Calculations on diffusion of interstitial N in cubic Ta in Im-3m with RPBE on rescaled r²SCAN geometries (remark: the same calculation in r2SCAN missed its lab check on diffusivities) yield a migration barrier for 3D diffusion without ZPE correction of 1.36 eV and an energy barrier to diffusion in 3D with zero-point vibrational energy from r2SCAN of 1.33 eV.

Calculations on a Pca2_1 HfO2 (111) slab in vacuum (6 cation layers) (polar c axis, 1×2 cell, 2 OH⁻ on the P+ face, 2 H⁺ on the P− face and 1 Si_Hf per 90 Å², Si in the P− surface cation layer) with r²SCAN+rVV10 (remark: not checked against measurements) yield a mean change on doping in the bond vectors of cation layer 1, counted from the polarization's positive face of 0.00 Å, a mean change on doping in the bond vectors of cation layer 2, counted from the polarization's positive face of 0.00 Å, a mean change on doping in the bond vectors of cation layer 3, counted from the polarization's positive face of 0.01 Å, a mean change on doping in the bond vectors of cation layer 4, counted from the polarization's positive face of 0.02 Å, a mean change on doping in the bond vectors of cation layer 5, counted from the polarization's positive face of 0.10 Å and a mean change on doping in the bond vectors of cation layer 6, counted from the polarization's positive face of 0.29 Å.

Calculations on the etch step *GaF + HF(g) → *GaF-F + H (on 1 As) (HF splitting its H-F bond; once the site has reacted with 1 HF) on clean GaAs(110) (periodic slab with a lateral area of 1.35 nm²) with RPBE//r²SCAN+rVV10 (remark: not checked against measurements) yield a reactant adsorption energy (negative if bound) of -0.43 eV.

With r²SCAN+rVV10, we obtain for V_N+F near the h-BN/1L-WSe2 interface (1.9 Å into the h-BN from interface 1) (remark: one site in one model; includes a wider rearrangement of the stack; its depth differs with its charge; not checked against measurements) a binding energy (positive if bound) relative to interstitial F 3.3 Å into the h-BN (Fermi level at the VBM of monolayer WSe2) of 3.09 eV, a binding energy (positive if bound) relative to interstitial F 3.3 Å into the h-BN (Fermi level at mid-gap of monolayer WSe2) of 3.09 eV and a binding energy (positive if bound) relative to interstitial F 3.3 Å into the h-BN (Fermi level at the CBM of monolayer WSe2) of 3.09 eV.